Computed values

Formula	Space group	Case	Theory	Result
tetragonal Zr4TaN4	I4/m	-	LDA	density of states within about 0.2 eV of the Fermi level 0.328 states/eV per atom
orthorhombic Cu4InSn2Sb	Pmm2	-	r2SCAN	density of states within about 0.2 eV of the Fermi level 0.308 states/eV per atom; shear modulus (Hill average) 32.28 GPa; Young's modulus (Hill average) 85.67 GPa; Poisson's ratio (Hill average) 0.327; longitudinal speed of sound in a polycrystal 3.888 km/s; transverse speed of sound in a polycrystal 1.972 km/s
Zr2Ta2NbRu	C2/m	-	SCAN	density of states within about 0.2 eV of the Fermi level 0.774 states/eV per atom
CoNi2Zn	P4/mmm	-	PBEsol	density of states within about 0.2 eV of the Fermi level 0.879 states/eV per atom; mean Fermi velocity 3.007 10⁵ m/s; spin polarisation near the Fermi level -57.43 %; largest spin moment on one atom 1.683 μB; magnetocrystalline anisotropy (positive for an easy axis) 0.007 meV/atom; magnetocrystalline anisotropy per volume (positive for an easy axis) 0.099 MJ/m³
tetragonal BaRhIrSn2	I-4m2	biaxially strained by +1.2% in the (100) plane	optB88-vdW	density of states within about 0.2 eV of the Fermi level 0.425 states/eV per atom
HfMo2Mn	F-43m	-	vdW-DF-C09	density of states within about 0.2 eV of the Fermi level 0.747 states/eV per atom; mean Fermi velocity 4.137 10⁵ m/s
orthorhombic SnGaH5	Immm	-	r2SCAN-L	density of states within about 0.2 eV of the Fermi level 0.163 states/eV per atom
trigonal Ag8Li	P-3m1	at the lattice parameters of Ag8Cu	r2SCAN	density of states within about 0.2 eV of the Fermi level 0.261 states/eV per atom
tetragonal Ta4FeCu3	P4/mmm	-	HSE06	density of states within about 0.2 eV of the Fermi level 0.778 states/eV per atom
cubic TiNi4Cu	F-43m	pressure: 10 GPa	r2SCAN	density of states within about 0.2 eV of the Fermi level 0.566 states/eV per atom
rhombohedral Sc2Au2Cd3	R-3m	biaxially strained by -2.4% in the (0001) plane	MS-B86bl	density of states within about 0.2 eV of the Fermi level 0.431 states/eV per atom
B2 IrAl	Pm-3m	-0.75% biaxial strain in the (111) plane	r2SCAN+rVV10	density of states within about 0.2 eV of the Fermi level 0.241 states/eV per atom; energy relative to the unstrained cell 2.426 meV/atom; mean in-plane stress, positive in tension -3.878 GPa